We ran r2SCAN on CaPd3Ge2 (Imma, no. 74) and found that its density is 7.81 g/cm³, its cohesive energy is 4.38 eV/atom and its states at Fermi level is 0.35 per eV per atom.